monoclinic ZnHg4CdSe6 in Cm
functional: HSE03
calculated smallest direct gap: 0.313 eV